First-principles data

Within r2SCAN, P at a vacancy trap on the Si sublattice of nickel silicide Ni₃Si (space group Pm3̄m, No. 221) (P adjacent to 12 Ni) is found to have a minimum P-Ni distance of 2.44 Å and an off-centre distance of phosphorus from the closest ideal silicon site (vacated) of 0.00 Å.